First-principles data

Compound & Case & Functional & Shortest bond length Mo-Mo [Å] & Longest bond length Mo-Mo [Å] & Bond length Mo-N (to the adsorbate) [Å] & Bond length Mo-C (to the adsorbate) [Å] \\
\hline
pristine Mo(110) & surface Mo atom (bonded to 10 Mo, and to N and C of the adsorbate; 0.1 Å above the adsorbate-free surface's top heavy atom) beside intact adsorbed 1,2,4-triazole, coverage 0.89 per nm² & r2SCAN+rVV10 & 2.70 & 3.25 & 2.12 & 2.42 \\